DFT results

F on O's site next to Y on Hf's site in monoclinic HfO2 (P21/c) (charge 0, on the O site with 3 Hf at 2.04 to 2.14 Å, atom: Y with 6 O at 2.15 to 2.33 Å and 1 F at 2.24 Å, part of the defect) was studied in r2SCAN meta-GGA, where its ground-state q_Bader(Y) equals 2.24 e.

A Xe atom (no bond to the surface) of reacted XeF2 (split into Xe (with no bond to the surface), F (on Ge and Si) and F (on Si)) on Si₀.₅Ge₀.₅(100)(2×1) surface with one chlorine atom bonded to each end of every dimer (adsorbed at an areal density of 0.82/nm²) was studied in r2SCAN on r2SCAN+rVV10 geometries (remark: one random arrangement of the alloy; other products may be lower), where its ground-state partial charge on Xe from Bader analysis equals 0.01 e, its net Bader charge of the core-ionized xenon atom, core-hole charge included equals 0.98 e and its adsorbate's uptake of Bader electrons in response to core ionisation (overstates the charge transfer) equals 0.05.

Au migration by the vacancy mechanism in NbC (Fm-3m) (on Nb's site, paired with a vacancy of Nb) was studied in optB86b-vdW on r2SCAN geometries (remark: not checked against measurements; an upper bound; activation energies built on it missed their lab check), where its migration energy for three-dimensional diffusion equals 3.49 eV.

An S atom (in C2H5S; bonded to C, and to 2 Y of the surface) of reacted EtSH (split into C2H5S (on Y) and H (on O)) on hydroxylated (111) surface of bixbyite-type Y₂O₃ with a bridging OH coverage of 3.1 nm⁻² (adsorbed at an areal density of 0.52/nm²) was studied in r2SCAN ΔSCF on r2SCAN+rVV10 geometries (remark: not checked against measurements; other products may be lower), where its S 2p3/2 BE shift from S bonded to H and C in ethyl mercaptan vapor equals -3.87 eV, its initial-state part of the S 2p3/2 shift (relative to S bonded to H and C in gaseous EtSH) equals -1.85 eV and its final-state (screening) part of the S 2p3/2 shift (relative to S bonded to H and C in gaseous EtSH) equals -2.02 eV.

Within HSE06 on r2SCAN geometries, an O atom (bonded to 3 In and 1 Zn; 2.85 Å from the defect) at an O vacancy (charge +2; the missing O was bonded to 1 In, 1 Ga and 1 Zn; nearest metals In at 2.2 Å, Ga at 2.5 Å, Zn at 2.7 Å, Zn at 2.7 Å and In at 3.5 Å) in amorphous mixed oxide of indium, gallium and zinc in the atomic proportions 3:2:1 (remark: such values missed their lab check; a learned potential made the glass) is found to have a ¹⁷O quadrupolar coupling constant C_Q of 3.43 MHz.

the third intermediate in the aqueous cleavage of the Si-N bond of Si(NH2)2(OH)-NH2 (a cluster model of silicon nitride) by HO2⁻ (keeping its O-O bond) (3 further explicit waters, etchant at 1 mol/L, associative path; at this point: adduct) was studied in ωB97M-V/SMD//B3LYP-D4, where its Si(central)–N(leaving) Wiberg index equals 0.35, its charge of the central Si in Knizia's intrinsic atomic orbital scheme equals 1.72 e and its IAO atomic charge on the departing N atom equals -0.77 e.

a single In adatom on the Ir(100) surface was studied in transition-state theory on PBEsol with r2SCAN+rVV10's prefactor (remark: the same calculation in r2SCAN+rVV10 missed its lab check on barriers), where its surface-diffusion hop rate per path, lowest-barrier direction, 25 °C equals 640 s⁻¹, its surface-diffusion hop rate per path, lowest-barrier direction, 100 °C equals 59000 s⁻¹, its surface-diffusion hop rate per path, lowest-barrier direction, 250 °C equals 1e+07 s⁻¹ and its surface-diffusion hop rate per path, lowest-barrier direction, 400 °C equals 1.8e+08 s⁻¹.

antipolar o-Hf₀.₅Zr₀.₅O₂ (Pbca) with 3.12% Be cation substitution compensated by 1.56% vacancies on the O sublattice (epitaxially strained to the (111) plane of the polar phase at -2% biaxial strain, in its own lowest-energy orientation, single Zr₁₆Hf₁₅BeO₆₃ SQS) was studied in HSE06 on r2SCAN+rVV10 geometries (remark: not checked against measurements), where its calculated band gap (counting any defect levels) equals 5.49 eV.

interstitial hydrogen in amorphous indium gallium magnesium oxide (In:Ga:Mg = 1:1:1) (mean over sites, E_F = E_c, versus ½H₂) was studied in r2SCAN meta-GGA (remark: a learned potential made the glass; not checked against measurements), where its formation energy in charge state +1 equals -0.42 eV and its formation energy E_form at net charge -1, using only hydride-type structures at net charge -1 equals 0.95 eV.

Within HSE06-D3(BJ)//r2SCAN+rVV10, the reaction Cr* + 3 F* + Al(CH3)3(g) → Cr vacancy + CrF2(CH3)(g) + AlF(CH3)2(g) at a top Cr atom (originally bonded to 5 F) on CrF₃(011̄2) surface at its five-coordinated site (periodic surface cell, 1.27 nm² in area) (remark: r2SCAN+rVV10 missed its lab check on which materials etch; includes a rearrangement of the surface) is found to have a ΔE_overall per atom removed of 5.22 eV.

a V_Si-3H complex near the HfO₂/Si(001) interface (3.1 Å below the upper HfO₂/Si(001) interface (interface 1), in the Si) was studied in TASK (remark: one site in one model; shallow levels aren't counted), where its equilibrium trap charge state with E_F at E_v of Si equals 1 e and its thermodynamically stable charge state for E_F at the Si CBM equals -1 e.

Within HSE06 hybrid DFT, an Si₂=N• dangling bond with added H near the polar-face Si₃N₄/GaN interface (amorphous Si₃N₄ on GaN(0001̄) (N face), interface no. 2, 3.4 Å from the interface into the Si₃N₄) (remark: one site in one model; a lower structure may be missing; not checked against measurements) is found to have a reaction energy ΔE of passivation by atom exchange with H₂ molecules, for a Fermi level in the middle of the GaN band gap (ΔE < 0 if exothermic) of -2.15 eV.

Within HSE06 hybrid DFT, w-ZnO with 2.08% Ge and 2.08% compensating vacancies on the cation sublattice (fully relaxed Zn₄₆GeO₄₈ supercell, one special quasi-random structure) (remark: not checked against measurements) is found to have an electromechanical coupling coefficient k_t² of 7.1 %.

Within r2SCAN+rVV10, antipolar orthorhombic (Pbca) HfO2 with In on 6.25% of the cation sites and compensating vacancies on 1.56% of the O sites (clamped to the polar phase's (001) plane at +2% biaxial strain, in its own lowest orientation, one quasi-random Hf30In2O63 cell) (remark: not checked against measurements) is found to have a smallest of the three pseudocubic lattice parameters of 4.930 Å, a middle pseudocubic lattice parameter of 5.129 Å and a long-axis lattice parameter of the pseudocubic cell of 5.337 Å.

Within transition-state theory on HSE06-D3(BJ)//r2SCAN+rVV10 with a ωB97M-V cluster correction, the reaction Sn-O-H* + ZrCl4 → Sn-O-ZrCl3* + HCl (next cycle's ligand exchange; following O-H* + SnCl4 → O-SnCl3* + HCl and then O-SnCl3* + H2O → O-SnCl2(OH)* + HCl and then O-SnCl2(OH)* + H2O → O-SnCl(OH)2* + HCl and then O-SnCl(OH)2* + H2O → O-Sn(OH)3* + HCl; the grafted Sn is bonded to one O and one OH of the surface) on α-cristobalite SiO2(101) with 4.9 single silanols per nm² (1.63 nm² cell) (remark: r2SCAN+rVV10 missed its lab check on barriers; a lower path may exist; the products lie above the transition state; the starting surface has a lower form) is found to have a log10(k/s⁻¹) from the adsorbed state at 100 °C of 0.9, a log10(k/s⁻¹) from the adsorbed state at 200 °C of 3.5, a log10(k/s⁻¹) from the adsorbed state at 300 °C of 5.3 and a log10(k/s⁻¹) from the adsorbed state at 400 °C of 6.5.

One Kr atom in GeS₂ in non-crystalline form (site of lowest insertion energy in one supercell, nearest atom of the unperturbed glass 2.97 Å from its center, tightest contact Kr–S 3.50 Å, thermal motion neglected) was studied in r2SCAN+rVV10 (remark: a learned potential made the glass), where its ω_harm of the guest (highest mode, fixed host) equals 80 cm^-1, its 2nd highest harmonic frequency from the guest-only partial Hessian equals 50 cm^-1 and its 3rd highest harmonic frequency of the guest (host atoms fixed) equals 40 cm^-1.

F_O at the 180° domain wall parallel to (213̄0) in hexagonal wurtzite ZnO (IDB* domain wall, kink-to-kink distance 2½ cells, step carried by the kinks already present, charge state q = +1, planar defect density of 1 per 89 Å² of wall) was studied in r2SCAN+rVV10 (remark: not checked against measurements; uncorrected for its images' field, which can attract the wall), where its energy barrier for the domain wall to step through the defect in the easier direction equals 0.310 eV, its activation energy of the single wall step that crosses the defect, taken in the harder direction equals 0.311 eV, its overall DW propagation barrier across the defect site (easier direction) equals 0.648 eV and its highest overall energy barrier for domain-wall motion past the defect in the harder direction equals 0.694 eV.

Within optB88-vdW//rev-vdW-DF2, the reaction Co(acac)2(g) + Si2H6(g) → CoSi2(s) + 6/5 CH2CCCCH2(g) + 4 CO(g) + 38/5 H2(g) (acac: acetylacetonate) (remark: this method missed its lab check, putting depositions too far uphill) is found to have a reaction energy (electronic) of 8.80 eV, a reaction free energy at 200 °C with each gas at 1 bar of 0.25 eV, a reaction free energy at 300 °C with each gas at 1 bar of -1.22 eV and a reaction free energy at 400 °C with each gas at 1 bar of -2.70 eV.

Within r2SCAN+rVV10, the etch step *RuCl3 + *Cl → RuCl4(g) (the Ru is an adatom, and takes Cl from the terrace) on RuAl(110) with 6.0 Cl per nm² on its terrace (1.00 nm² cell) (remark: not checked against measurements; a structure isn't fully relaxed; its electronic state is in doubt; r2SCAN+rVV10's magnetism here may be an artefact; the open-shell product is less sure; the saddle may be that of another motion) is found to have an E_a,overall (largest rise from any state to a later one, incl. desorption) of 5.35 eV.

A Zn atom (bonded to 4 O; 3.46 Å from the defect) at interstitial H (charge -1; as a hydroxyl; nearest metals Ga at 2.3 Å, Zn at 2.5 Å, In at 2.6 Å, In at 2.8 Å and Zn at 2.8 Å) in amorphous In-Ga-Zn oxide (In:Ga:Zn = 3:1:2) was studied in HSE06 on r2SCAN geometries (remark: such values missed their lab check; a learned potential made the glass; it may ionize in a larger cell; metals trap two of the electrons, and in HSE06 such forms are almost never as stable as charge +1), where its ⁶⁷Zn NMR quadrupolar coupling parameter C_Q equals 12.7 MHz.

Within r2SCAN ΔSCF on r2SCAN+rVV10 geometries, a surface Al atom (bonded to 3 O, and to N of the adsorbate; 0.3 Å above the adsorbate-free surface's top heavy atom; one of 2 alike) beside intact adsorbed Ta(NtBu)(NEt2)3 on pristine (0001) facet of α-phase Al₂O₃ (adsorbed at an areal density of 0.73/nm²) (remark: its lab check passed, but had no case like this; partly dissociated, with a bond stretched by over 18%; its calibration, in a metal, may not carry over) is found to have an Al 2p3/2 BE (vs. E_vac of the adsorbate-free surface, one-point calibration to experiment) of 77.65 eV.

Within r2SCAN with HSE06 band edges, interstitial W in Ga7AlAs8 (F-43m) (an ordered alloy, with the pure elements as reservoirs) (remark: a lower state may be missing; not checked against measurements) is found to have a defect formation energy at mid-gap of 4.81 eV and an energetically most favorable charge state, Fermi level halfway between VBM and CBM of 1 e.

Within ωB97M-V/C-PCM//B3LYP-D4, the Si–Ge oxidation reaction between HO₂⁻ and the Si(GeH₃)(OH)₂–GeH₃ molecular cluster model of SiGe in aqueous solution (etchant conc. 1 M, multistep oxidation, 0 extra explicit H2O) (remark: this method missed its lab check; the change with temperature is unreliable; with so few waters the barrier may be far off; ωB97M-V's barriers for Ge and SiGe are far above those from measured etch rates) is found to have a log10 of the pseudo-first-order Eyring rate constant per bond in s⁻¹ at 80 °C and 1 mol/L etchant of 8.3.

Within harmonic transition-state theory on rev-vdW-DF2, N₂O(ads) → NO(ads) + N(ads) on acetylacetonate-covered Ru(0001) (2.5 ligands/nm²) (1.59 nm² cell, acac: acetylacetonate) (remark: this method missed its lab check on clean surfaces' barriers) is found to have a lg(k_fwd/s⁻¹) at 200 °C of 11.2, a lg(k_fwd/s⁻¹) at 300 °C of 11.5, a lg(k_fwd/s⁻¹) at 400 °C of 11.7, a log10 of the reverse rate coefficient in s⁻¹ per surface site at 300 °C, for unit coverages of the reacting species of -4.9 and a common logarithm of the reaction probability per surface collision from the gas phase at 300 °C, layer blocking not included of 0.0.

A recoiling Mo atom in MoS2 (2H polytype, bonded to 6 S, 150-atom cell at 0 K, at r2SCAN+rVV10's lattice, kicked along [-1 0.52 0.48 0.11], 36° from pointing at a bonded neighbour, on a line that passes 0.9 Å from the Mo atom 3.0 Å ahead, one trajectory after a recoil of 32.6 eV) was studied in r2SCAN molecular dynamics, where its kinetic energy of the primary knock-on atom at 6.96 fs equals 28.66 eV, its kinetic energy of the primary knock-on atom at 9.97 fs equals 25.00 eV, its kinetic energy of the primary knock-on atom at 14.95 fs equals 18.90 eV, its kinetic energy of the primary knock-on atom at 20.73 fs equals 13.26 eV, its kinetic energy of the primary knock-on atom at 31.53 fs equals 5.45 eV and its kinetic energy of the primary knock-on atom at 46.99 fs equals 2.10 eV.

The H–vacancy complex (Hᵢ–V_Zr) in ZrSi₂ (Cmcm) was studied in RPBE + defect scattering theory (remark: not checked against measurements), where its direction-averaged residual resistivity per atomic percent in the dilute limit equals 33.7 μΩ cm per at.%.

Within DFT (PBEsol), the band of the C-H stretch of CH3 bonded to N (the highest in wavenumber of 3 such; 3 modes per cell) at the reacting site after the step O-H* + Hf(NMe2)4 → O-Hf(NMe2)3* + HNMe2 on hydroxylated MgO(111) with 13.1 bridging OH groups per nm² (computational cell 0.9 nm² in area) (remark: such values missed their lab check in r2SCAN+rVV10; the product may have lower forms) is found to have an intensity-weighted mean harmonic frequency of 2993 cm^-1.

A freestanding (100) thin film (t = 1.1 nm) of CuAl₂ (I4/mcm) (11-layer slab, Al-terminated on both sides, outermost Al–Al interlayer spacing 1.09 Å before relaxation, ordered F adlayer on the top surface at 3.5 atoms/nm²) was studied in RPBE on rescaled r2SCAN geometries (remark: partly reconstructed from the ideal cut), where its Fermi-level DOS normalized per conductor atom equals 0.363 states/(eV atom).

the clean RuO₂(110) surface with an adsorbed Pt_5 cluster (lowest-energy flat-lying configuration) was studied in DFT (PBEsol) (remark: the slab's magnetism may be an artefact), where its minimum Pt–Pt distance within the cluster equals 2.44 Å, its shortest bond length to surface O equals 2.04 Å, its Bader charge transfer from the cluster to the support (positive when the cluster loses electrons) equals 0.70 e, its net Hirshfeld spin moment of the cluster equals 0.0 Bohr magnetons and its adhesion energy relative to the free cluster frozen in its supported geometry (positive = bound) equals 8.41 eV.

hydrolytic cleavage of the silicon–oxygen bond of the SiO₂ model compound Si(OSiH₃)₃-OH facilitated by aqueous H₂SO₄ (3 extra explicit H2O, [preassociated etchant] = 1 M, associative mechanism) was studied in r2SCAN-D4/SMD//B3LYP-D4 (remark: this method missed its lab check), where its complexation free energy at 25 °C (reactant complex minus separated reactants) equals 18.4 kJ/mol, its first transition-state free energy with respect to infinitely separated reactants (silicon–oxygen bond formation and hydrogen transfer, 25 °C) equals 74.6 kJ/mol, its relative Gibbs energy of the intermediate adduct (25 °C, separated reactants taken as zero) equals 68.5 kJ/mol, its ΔG(TS2, Si–O cleavage + H transfer) vs. separated reactants at 25 °C equals 75.6 kJ/mol and its Gibbs free energy change from the separated reactants to the product complex at 25 °C equals 17.4 kJ/mol.

A Si atom (in Cl5Si2; bonded to 3 Cl and Si) of reacted Si2Cl6 (split into Cl5Si2 (on Ge) and Cl (on Ge)) on bare Ge(100) p(2×2) surface with tilted dimers (adsorbed at an areal density of 0.78/nm²) was studied in r2SCAN ΔSCF on r2SCAN+rVV10 geometries (remark: its lab check passed, but had no case like this; other products may be lower), where its Si 2p3/2 BE (vs. E_vac of the adsorbate-free surface, one-point calibration to experiment) equals 107.58 eV.

a bilayer of GaSe-type Ga2SSe (Se-Ga-Ga-S from the bottom) on SnS2 in AbC AccA stacking (stacking written from the bottom layer up, anion sites capitalized, lattice mismatch fully accommodated by strain) was studied in HSE06 on r2SCAN+rVV10 geometries (remark: not checked against measurements), where its calculated band gap equals 1.46 eV.